Computed values

When the oxidative attack of aqueous HO₂⁻ on the Si–Ge bond of the SiH₃–GeH₃ cluster model of SiGe (explicit solvation by 3 extra waters, 1 molar etchant, oxidation in more than one elementary step) is calculated with DLPNO-CCSD(T)/CBS//B3LYP-D4 plus ωB97M-V/SMD solvation (remark: this method missed its lab check; the change with temperature is unreliable; ωB97M-V's barriers for Ge and SiGe are far above those from measured etch rates), the per-bond log10 TST rate (rate in s⁻¹) for 1 M etchant at T = 80 °C is 5.8.
We ran r2SCAN-D4/SMD//B3LYP-D4 on the H₃PO₄-promoted aqueous-phase hydrolysis of the Si-O linkage in the Si(OH)₃-OSi(OH)₃ cluster representing SiO₂ (3 added explicit waters, c(etchant) = 1 mol/L, along the associative path) (remark: this method missed its lab check; the change with temperature is unreliable; a lower path may exist) and found that its per-bond log10 TST rate (rate in s⁻¹) for 1 M etchant at T = 80 °C is -0.6 and its per-bond log10 TST rate (rate in s⁻¹) for 1 M etchant at T = 160 °C is -0.3.
When Si–O bond hydrolysis of the low-k SiCOH model cluster Si(OSiH₃)(CH₃)₂-OSiH₃ in liquid water (extra explicit H2O: 3, medium: pure water, mechanism: associative) is calculated with r2SCAN-D4/SMD//B3LYP-D4 (remark: this method missed its lab check; the change with temperature is unreliable), the log10 of the reaction rate per bond in 1/s from the Eyring equation for pure water at 80 °C is -6.6 and the log10 of the reaction rate per bond in 1/s from the Eyring equation for pure water at 160 °C is -4.6.
We ran PBE0-D3(BJ)/SMD//B3LYP-D4 on HF₂⁻ attack on a Si(NH₂)₃-N(CH₃)₂ cluster representing SiCN with Si–N bond rupture in aqueous medium (3 added explicit waters, c(etchant) = 1 mol/L, along the associative path) (remark: this method missed its lab check; the change with temperature is unreliable; ωB97M-V's Si-N barriers are far below those from measured etch rates) and found that its per-bond log10 TST rate (rate in s⁻¹) for 1 M etchant at T = 80 °C is 6.7.